Simulation summary

| formula | symmetry | system | theory | remark | result |
|---|---|---|---|---|---|
| CrV7 | I4/mmm | +1.5% (001) biaxial strain | PET-MAD-S 1.6 (machine-learned potential) | - | lowest optical phonon at the zone centre (negative if imaginary) 150.4 cm⁻¹ |
| F3HLi4 | Pm-3m | - | DFT-r2SCAN | - | mean electron mass 1.23 electron masses |
| B4Cr | Immm | -0.8% (001) biaxial strain | PET-OMAD-S (machine-learned potential) | without LO-TO splitting | top optical phonon 939 cm⁻¹ |
| CoGa2Se4 | I-42m | -1.5% biaxial strain in the (001) plane | r²SCAN+rVV10 | - | volume 23 Å³ per atom |